Task: estimate the r2SCAN+rVV10 result for a surface O atom (bonded to H and Si, and to In of the adsorbate; donating an H bond to Cl; 0.1 Å above the adsorbate-free surface's top heavy atom) beside the adsorbed product of the step In-O-H* + HfCl4 → In-O-HfCl3* + HCl (earlier: InMe3 binds at O-H and loses Me as CH4, then H2O replaces the grafted group's Me with OH, releasing CH4 (twice)) on α-cristobalite SiO2(101) with 4.9 single silanols per nm² (coverage 0.61 per nm²) (remark: the product may have lower forms).
Answer: d_O-H 0.99 Å, d_O-Si 1.66 Å, bond length between surface O and adsorbate In 2.24 Å and H···Cl distance of the donated hydrogen bond 2.10 Å